Computed values

DFT (r2SCAN) gives N on O's site next to interstitial H in HfO2 (Pca21) (charge +2, at a 3-fold site of O, C1 symmetry, atom: the defect's H, with 1 N as neighbours) a d(H···O) in N–H···O (nearest facing acceptor) of 2.2 angstrom, a N···O separation in the N–H···O contact with the nearest acceptor that the bond faces of 3.1 angstrom and a N-H···O angle to the nearest acceptor that the N-H bond points toward of 147 °.